Calculated properties

| Crystal | Case | Functional | Remark | k_stretch(F–B) for the nearest B [eV/Å²] | Bond-stretching force constant between fluorine and its 2nd closest boron atom [eV/Å²] | k_stretch(F–B) for the 3rd nearest B [eV/Å²] | Bond-stretching force constant k between F and its 4th closest B atom [eV/Å²] |
|---|---|---|---|---|---|---|---|
| c-boron nitride | N-site F (FN), net charge: +1, unpaired electrons: 1 | HSE06 | from a small supercell, whose images affect the defect strongly; rough, as an atom is too loosely held to be harmonic; rough, as its distortion may be an artifact of one k-point | -4.0 | -5.2 | -3.0 | -2.3 |